crystal	case	functional	remark	Arrhenius activation energy for desorption of the gaseous product at 250 °C [eV]	log10 of the desorption rate constant of the gaseous product in s⁻¹ at 250 °C
amorphous MoO3 with 4.1 OH/nm² (model of the native oxide on Mo)	reaction [C4H9O3P]H* + Hf(NMe2)4 → [C4H9O3P]Hf(NMe2)3* + HNMe2 (Hf(NMe2)4 = tetrakis(dimethylamido)hafnium) at a full inhibitor layer of butylphosphonic acid (bound by BuPO3H2 + OH* → PC4H10O3* + H2O; 3.4 per nm²), lateral cell area 1.46 nm², under 10 Pa of gas	transition-state theory on HSE06-D3(BJ)//r2SCAN+rVV10	not checked against measurements; a chelated product may be lower; an upper limit; its electronic state is in doubt; may be too low, as electrons probably enter the slab's coarsely sampled conduction band; one patch of a glass that a learned potential made; with estimated vibrations	0.53	9.8
amorphous SiO2 with a methylated surface, used as a model of SiOCH, having 2.8 Si-CH3 and 1.4 OH per square nanometer	reaction Mo(PhEt)2 → Mo(PhEt)* + PhEt (Mo(PhEt)2 = bis(ethylbenzene)molybdenum), lateral cell area 1.45 nm², under 10 Pa of gas	transition-state theory on HSE06-D3(BJ)//r2SCAN+rVV10	not checked against measurements; one patch of a glass that a learned potential made; the slab may have a lower form	0.68	11.2